Crystal & Case & Method & Remark & Result \\
\hline
amorphous phase of In-Ga-Zn-O with 2:1:2 cation stoichiometry & O atom (bonded to 2 In, 1 Ga and 1 Zn at 1.86 to 2.38 Å), quenched, defect-free, sample ID 1 & LAK on r2SCAN geometries & such values missed their lab check; a learned potential made the glass; the sign means little, as η is near 1 & ¹⁷O quadrupolar coupling constant C_Q 2.28 MHz \\
amorphous phase of In-Ga-Zn-O with 2:1:3 cation stoichiometry & O atom (bonded to 4 Zn at 1.92 to 2.00 Å), quenched, defect-free, sample ID 2 & DFT (r2SCAN) & such values missed their lab check; a learned potential made the glass & ¹⁷O quadrupolar coupling constant C_Q 2.11 MHz; η (EFG) 0.63 \\
amorphous InGaZnO4 of low density (5.24 g/cm³) & O atom (bonded to 1 In and 2 Ga; 3.54 Å from the defect) at interstitial H (charge -1; as a hydroxyl; nearest metals Ga at 2.4 Å, Zn at 2.8 Å, In at 2.9 Å, Ga at 3.0 Å and Ga at 3.2 Å) & LAK on r2SCAN geometries & such values missed their lab check; a learned potential made the glass; it may ionize in a larger cell; metals trap two of the electrons, and in HSE06 such forms are almost never as stable as charge +1; includes a lasting rearrangement of the glass & ¹⁷O quadrupolar coupling constant C_Q 5.01 MHz \\
amorphous phase of In-Ga-Zn-O with 2:1:1 cation stoichiometry & O atom (bonded to 1 In, 1 Ga and 2 Zn; 2.67 Å from the defect) at an O vacancy holding one H (charge +1; as H on metal; the missing O was bonded to 2 In and 1 Ga; nearest metals In at 2.1 Å, In at 2.4 Å, Zn at 2.6 Å, Ga at 2.7 Å and Zn at 3.1 Å) & DFT (r2SCAN) & such values missed their lab check; a learned potential made the glass; the sign means little, as η is near 1 & ¹⁷O quadrupolar coupling constant C_Q -0.82 MHz; η (EFG) 0.93 \\
amorphous In-Zn-O with In:Zn = 2:1 & O atom (bonded to 2 In and 2 Zn; 3.78 Å from the defect) at interstitial H (charge -1; as a hydroxyl; nearest metals Zn at 2.2 Å, In at 2.6 Å, Zn at 2.9 Å, In at 3.1 Å and In at 3.1 Å) & LAK on r2SCAN geometries & such values missed their lab check; a learned potential made the glass; the structure isn't a minimum in HSE06; it may ionize in a larger cell; metals trap two of the electrons, and in HSE06 such forms are almost never as stable as charge +1; includes a lasting rearrangement of the glass & ¹⁷O quadrupolar coupling constant C_Q -2.98 MHz \\
amorphous Ga-Zn-O with Ga:Zn = 1:1 & O atom (bonded to 3 Ga and 1 Zn at 1.87 to 2.27 Å), quenched, defect-free, sample ID 1 & DFT (r2SCAN) & such values missed their lab check; a learned potential made the glass & ¹⁷O quadrupolar coupling constant C_Q -1.56 MHz; η (EFG) 0.53 \\
amorphous phase of In-Ga-Zn-O with 3:1:2 cation stoichiometry & O atom (bonded to 1 In, 2 Ga and 1 Zn; 3.51 Å from the defect) at an O vacancy holding two H (charge +2; as one H on metal and a hydroxyl; the missing O was bonded to 2 In and 1 Ga; nearest metals In at 2.1 Å, In at 2.4 Å, Ga at 2.4 Å, Ga at 3.2 Å and Zn at 3.5 Å) & DFT (r2SCAN) & such values missed their lab check; a learned potential made the glass & ¹⁷O quadrupolar coupling constant C_Q -2.31 MHz; η (EFG) 0.45 \\
amorphous Ga-Zn-O with Ga:Zn = 5:1 & O atom (bonded to 4 Ga; 3.27 Å from the defect) at an O vacancy (charge +2; the missing O was bonded to 2 Ga and 1 Zn; nearest metals Ga at 2.0 Å, Zn at 2.4 Å, Ga at 2.9 Å, Ga at 3.0 Å and Ga at 3.1 Å) & LAK on r2SCAN geometries & such values missed their lab check; a learned potential made the glass; includes a lasting rearrangement of the glass & ¹⁷O quadrupolar coupling constant C_Q 2.75 MHz \\